{"compound": "Ba2CuScO4", "space_group": "P4/mmm", "method": "r2SCAN+rVV10", "incompressibility [GPa]": 101}
{"compound": "Li2CaGeO4", "space_group": "I-42m", "method": "r2SCAN+rVV10", "incompressibility [GPa]": 98}
{"compound": "ZnYCsSe3", "space_group": "Cmcm", "method": "r2SCAN+rVV10", "incompressibility [GPa]": 29}
{"compound": "AlCu16Y2", "space_group": "R3m", "method": "r2SCAN", "incompressibility [GPa]": 131}
{"compound": "Ba3V2O8 (barium orthovanadate)", "space_group": "R-3m", "method": "r2SCAN", "incompressibility [GPa]": 79}
{"compound": "CuTiZr", "space_group": "I4mm", "method": "r2SCAN", "incompressibility [GPa]": 122}
{"compound": "Ni6MnO8", "space_group": "Cmmm", "method": "r2SCAN+U", "incompressibility [GPa]": 182}
{"compound": "Ga3PdSr2", "space_group": "P-6m2", "method": "r2SCAN", "incompressibility [GPa]": 51}
{"compound": "In4Sb3As", "space_group": "I-42m", "method": "r2SCAN+rVV10", "incompressibility [GPa]": 49}
{"compound": "popovite (Cu5O10As2)", "method": "r2SCAN+U", "incompressibility [GPa]": 68}
{"compound": "Sn2BeMgAs4", "space_group": "I-4", "method": "r2SCAN+rVV10", "incompressibility [GPa]": 62}
{"compound": "Mg2HfO4", "space_group": "C2/m", "method": "r2SCAN", "incompressibility [GPa]": 143}